Simulation summary

Formula & Space group & Functional & Volume [Å³/atom] \\
\hline
LaGa3 & Pmmn & PET-OMAD-S (machine-learned potential) & 20.6 \\